1. LaF3(0001), ligand transfer F* + SnCl4 → Cl* + SnFCl3, which hands Cl to a top La atom (originally bonded to 9 F), 1.33 nm² surface cell: HSE06-D3(BJ)//r²SCAN+rVV10 (remark: not checked against measurements) pre-reaction adsorption energy, negative for a bound state -1.32 eV, E_rxn, isolated reactants to isolated products 0.13 eV, reaction energy to the adsorbed products, referenced to the separated reactants, excluding desorption -1.18 eV, product desorption energy 1.31 eV